WSeTe, freestanding sheet
functional: PW91
remark: doubtful
ionization potential: 5.24 eV

BiSbBr6, freestanding sheet
functional: DFT (PBEsol)
ionization potential: 6.73 eV